* ordered Hf0.5Zr0.5N in P-6m2: GGA-PBE D(E) averaged from about 0.4 eV below to about 0.4 eV above EF 0.262 states/eV per atom
* PdCo2RuSi8 in P4/mmm: DFT-LDA D(E) averaged from about 0.4 eV below to about 0.4 eV above EF 0.297 states/eV per atom
* AlTa3C2 MAX phase, biaxial ε∥ = -1%, (0001) plane: WC D(E) averaged from about 0.4 eV below to about 0.4 eV above EF 0.178 states/eV per atom
* Sn3HfSe8 in Pm-3m: LAK D(E) averaged from about 0.4 eV below to about 0.4 eV above EF 0.726 states/eV per atom